When I4122 CdAs2(100) on R-3 ZnPdF6(01-12) is calculated with r²SCAN+rVV10, the W$_{sep}$ is 1.29 J m-2, the closest atomic contact across the interface is 1.87 angstrom and the interfacial dipole is -3.51 eV.
We ran r²SCAN+rVV10 on C2/c Bi2Se3O10(100) on P42/nmc ZrO2(001) and found that its W$_{sep}$ is 0.77 J m-2, its closest atomic contact across the interface is 1.81 angstrom and its interfacial dipole is 0.45 eV.
We ran r²SCAN+rVV10 on SrAg$_{5}$(0001) with a SrNb$_{4}$O$_{6}$(001) overlayer and found that its W$_{sep}$ is 1.18 J m-2, its closest atomic contact across the interface is 2.59 angstrom and its interfacial contact potential is -0.83 eV.
We ran r²SCAN+rVV10 on MgF$_{2}$(100) with a Ga$_{2}$Se$_{3}$(010) overlayer and found that its W$_{sep}$ is 0.18 J m-2, its closest atomic contact across the interface is 2.20 angstrom and its interfacial dipole is 0.03 eV.